Calculated properties

r²SCAN run on Sc4TaC4Br (P6_3/mmc) finished: shear modulus μ = 97 GPa, elastic modulus (E) = 237 GPa
r²SCAN+rVV10 run on CuHfF7 (P2_1) finished: shear modulus μ = 59 GPa, elastic modulus (E) = 141 GPa
r²SCAN run on Sc6MoO12 (R-3) finished: shear modulus μ = 80 GPa, elastic modulus (E) = 209 GPa
r²SCAN+rVV10 run on radium nitrate (Ra(NO3)2) (Pa-3) finished: shear modulus μ = 8 GPa, elastic modulus (E) = 22 GPa
r²SCAN+rVV10 run on Mg4Pd5Sb4 (P-43m) finished: shear modulus μ = 38 GPa, elastic modulus (E) = 100 GPa
r²SCAN+rVV10 run on HgSbAs (R3m) finished: shear modulus μ = 10 GPa, elastic modulus (E) = 26 GPa
r²SCAN run on cubic lutetium pyrogermanate finished: shear modulus μ = 131 GPa, elastic modulus (E) = 328 GPa
r²SCAN run on Mg4Nb2O9 (P-3c1) finished: shear modulus μ = 80 GPa, elastic modulus (E) = 206 GPa
r²SCAN run on Ni3IrSe8 (R-3) finished: shear modulus μ = 58 GPa, elastic modulus (E) = 144 GPa
r²SCAN run on copper(I) selenide (Cu2Se) (P4_32_12) finished: shear modulus μ = 30 GPa, elastic modulus (E) = 80 GPa
r²SCAN run on V5O9 (P-1) finished: shear modulus μ = 65 GPa, elastic modulus (E) = 163 GPa
r²SCAN run on MnRuIrSi (F-43m) finished: shear modulus μ = 121 GPa, elastic modulus (E) = 314 GPa